First-principles data

Compound & Symmetry & Case & Method & Remark & Result \\
\hline
ordered AlP0.5As0.5 & R3m & neutral aluminum-on-arsenic antisite (AlAs), +1.2% biaxial strain in the (0001) plane (cubic {111}), 28-atom supercell & PBEsol0 & - & calculated gap between filled and empty levels 1.222 eV; net spin moment of the cell 2 μB; largest spin moment on one atom 0.168 μB \\
Ba2AgSb & Fm-3m & - & r2SCAN & - & calculated widest gap near the Fermi level 0.461 eV; calculated gap between filled and empty levels 0.461 eV \\
HfCo2Si & P4/mmm & (110) facet, 3.9 Å thin film & PBEsol & - & work function 4.31 eV \\
Ga2AlNAs2 & I-4m2 & (100) surface, 7.6 Å film & PBE & - & surface energy 0.50 J/m2 \\
ordered In0.125Ga0.875As & P1 & neutral gallium monovacancy (VGa) (site 7 of 7), 32-site supercell & PBEsol & - & mean outward shift of the defect site's first shell of neighbours -0.284 Å; largest shift of a host atom 0.445 Å \\
VCrMo2N4 & P-3m1 & (11-20) facet, 4.2 Å thin film & PBE & doubtful & mean distance to the nearest neighbour 1.989 Å; distance between the film's outermost nuclei 2.707 Å; shortest distance between two atoms 1.936 Å \\
InBAlAs3 & Imm2 & (100) surface, 9.6 Å film & PBEsol & - & mean distance to the nearest neighbour 2.307 Å; distance between the film's outermost nuclei 8.648 Å; shortest distance between two atoms 2.034 Å \\
zinc silicon nitride (ZnSiN2) & P3m1 & neutral zinc monovacancy (VZn), 36-site supercell & LDA & - & mean outward shift of the defect site's first shell of neighbours 0.011 Å; largest shift of a host atom 0.079 Å \\